{"compound": "tetragonal BaAu(CN)3", "space_group": "P4/nmm", "method": "DFT-r2SCAN", "formation energy [eV/atom]": -0.21}
{"compound": "orthorhombic SrIrIn2", "space_group": "Cmcm", "method": "DFT-r2SCAN", "shear modulus [GPa]": 27, "Young's modulus [GPa]": 71}
{"compound": "tetragonal K3FeBrF5", "space_group": "P4/m", "method": "r2SCAN+U", "net magnetic moment [μB/atom]": 0.00}
{"compound": "K2MnCl4", "space_group": "Cmce", "method": "r2SCAN+U+rVV10", "formation energy [eV/atom]": -2.00}
{"compound": "monoclinic KCuFeF6", "space_group": "P2_1/c", "method": "DFT-r2SCAN", "largest atomic moment [μB]": 3.97, "magnetisation [T]": 0.00, "lead of parallel spins over the best other order [meV per magnetic atom]": -32}
{"compound": "cubic NaLi2As", "space_group": "Fm-3m", "method": "DFT-HSE06", "calculated least direct gap [eV]": 2.41}
{"compound": "Sr2Co2O5", "space_group": "Pm", "method": "r2SCAN+U", "spin polarisation of a current along its best direction [%]": 0.0, "largest altermagnetic splitting [eV]": 0.00, "mean altermagnetic splitting [eV]": 0.000, "lead of the best altermagnetic order over the best other [meV per magnetic atom]": -9.3}
{"compound": "K4CaU3O12", "space_group": "Im-3m", "method": "DFT-HSE06", "calculated least direct gap [eV]": 4.04}
{"compound": "CsBF4", "space_group": "P4/nmm", "method": "DFT-HSE06", "net magnetic moment [μB/atom]": 0.00}
{"compound": "Zr2NiAl3", "space_group": "P63/mmc", "system": "compare: mixture", "method": "PBEsol against the same mixture", "energy in PBEsol above the mixture of its competing phases [meV per atom]": 12}
{"compound": "trigonal Na4SI2", "space_group": "P-3m1", "method": "HSEsol", "calculated band gap [eV]": 3.72}
{"compound": "tetragonal LaMnSi", "space_group": "P4/nmm", "method": "r2SCAN with spin-orbit coupling, self-consistent", "self-consistent anisotropy constant K in r2SCAN [MJ/m³]": 0.97, "self-consistent anisotropy energy per magnetic atom in r2SCAN [meV]": 0.402}
{"compound": "orthorhombic ditungsten boride (W2B)", "space_group": "Pnma", "method": "DFT-PBE", "density [g/cm³]": 16.61, "energy above competing phases [meV/atom]": 83, "cohesive energy [eV/atom]": 7.86, "states at Fermi level [per eV per atom]": 0.49, "lab value": "W2B (tetragonal, I4/mcm): density = 17.09 g/cm³ (theoretical (X-ray) density)"}
{"compound": "monoclinic RbCuCrF6", "space_group": "C2", "method": "r2SCAN+U", "net magnetic moment [μB/atom]": 0.00}
{"compound": "tetragonal La2Pt2In", "space_group": "P4/mbm", "method": "the RPA on formation and cohesion (on PBEsol's orbitals)", "remark": "from fcc In", "formation energy by the RPA [eV per atom]": -1.01}
{"compound": "rhombohedral ordered LiMg0.75Hg0.25", "space_group": "R3m", "method": "DFT-r2SCAN", "formation energy [eV/atom]": -0.15}
{"compound": "trigonal CaCd2Sb2", "space_group": "P-3m1", "method": "DFT-PBE", "net magnetic moment [μB/atom]": 0.00}
{"compound": "cubic Th3CdN", "space_group": "Pm-3m", "method": "DFT-r2SCAN", "shear modulus [GPa]": 47, "Young's modulus [GPa]": 120}
{"compound": "tetragonal LuCoIn5", "space_group": "P4/mmm", "method": "DFT-r2SCAN", "volume [Å³/atom]": 21.5}
{"compound": "orthorhombic W2OsB2", "space_group": "Cmmm", "system": "non-spin-polarized", "method": "DFT-r2SCAN", "volume [Å³/atom]": 11.2}
{"compound": "hexagonal Na6MgO4", "space_group": "P6_3mc", "method": "DFT-r2SCAN", "net magnetic moment [μB/atom]": 0.00}
{"compound": "orthorhombic potassium cyanide (KCN)", "space_group": "Imm2", "method": "DFT-r2SCAN", "volume [Å³/atom]": 22.7}
{"compound": "PbBi6Te10", "space_group": "R-3m", "method": "r2SCAN+rVV10", "formation energy [eV/atom]": -0.30, "lab value": "formation enthalpy = -333 kJ/mol (298 K)"}
{"compound": "orthorhombic Li2NiAlO4", "space_group": "Imma", "method": "DFT-r2SCAN", "net magnetic moment [μB/atom]": 0.17}
{"compound": "orthorhombic Rb2Te3", "space_group": "Immm", "method": "r2SCAN+rVV10", "density [g/cm³]": 4.71, "energy above competing phases [meV/atom]": -20, "cohesive energy [eV/atom]": 2.71}
{"compound": "tetragonal Sr2ThF8", "space_group": "I4/mmm", "method": "PBE0", "formation energy [eV/atom]": -4.19}
{"compound": "monoclinic Ca4Pd2Pt3Au3", "space_group": "C2/m", "method": "DFT-r2SCAN", "formation energy [eV/atom]": -0.84}
{"compound": "triclinic Sm4Fe3TiO12", "space_group": "P-1", "method": "DFT-HSE06", "remark": "4f moments left out", "largest atomic moment [μB]": 4.00, "magnetisation [T]": 0.20, "lead of parallel spins over the best other order [meV per magnetic atom]": -119}
{"compound": "MnCrCl6", "space_group": "C2", "method": "r2SCAN+U", "density [g/cm³]": 2.74, "energy above competing phases [meV/atom]": 12}
{"compound": "orthorhombic Mg2Ni5B4", "space_group": "Fmmm", "method": "DFT-r2SCAN", "shear modulus [GPa]": 79, "Young's modulus [GPa]": 205}
{"compound": "orthorhombic Mn3B4", "space_group": "Immm", "method": "DFT-PBE", "largest atomic moment [μB]": 1.66, "magnetisation [T]": 0.44, "size of the spin polarisation at Fermi level [%]": 18, "lead of parallel spins over the best other order [meV per magnetic atom]": -16, "lab value": "ordered moment = 0.44 μB (orthorhombic, for Mn, 4.2 K, Mn II site)"}
{"compound": "Gd2Mg3Tl3", "space_group": "Fmmm", "method": "DFT-r2SCAN", "formation energy [eV/atom]": -0.28}